First-principles data

β-Si3N4(0001) (NH2: 6.0/nm², NH: 6.0/nm²), reaction N-H* + Ge(OEt)4 → N-Ge(OEt)3* + EtOH (first ligand exchange), 1.50 nm² cell by rev-vdW-DF2//r2SCAN+rVV10 (remark: r2SCAN+rVV10 missed its lab check on barriers) → activation barrier (from the adsorbed state) 0.52 eV, transition-state energy (relative to the separated reactants) -0.27 eV, reverse barrier (from the adsorbed products) 0.45 eV, overall barrier (largest rise from any state to a later one, desorption included) 0.52 eV
a-SiO2 with 4.1 OH/nm², reaction O-H* + O-GeI3* → (O)2GeI2* + HI (later ligand exchange; following O-H* + GeI4 → O-GeI3* + HI; the grafted Ge is bonded to one O of the surface), 1.45 nm² cell by ωB97M-V//r2SCAN+rVV10 (remark: r2SCAN+rVV10 missed its lab check on barriers; one patch of a glass that a learned potential made) → activation barrier 1.53 eV, reverse barrier (from the adsorbed products) 0.85 eV
Ge(100)(2×1) with two H atoms per dimer (one on each Ge), etch step (*Ge)2(*GeH)GeBr + HCl(g) → (*Ge)2GeBrCl + *GeH2 (HCl breaking the Ge-Ge dimer bond), 1.28 nm² cell by r2SCAN+rVV10 (remark: this method missed its lab check on barriers; a lower path may exist) → activation barrier (from the adsorbed state) 1.49 eV, transition-state energy (relative to the separated reactants) 1.23 eV, reverse barrier 1.15 eV